Simulation summary

HfMo3O8 (space group P63mc) by r²SCAN → bulk elastic modulus 171 GPa
FeTiN2 (space group R-3m) by r²SCAN → bulk elastic modulus 259 GPa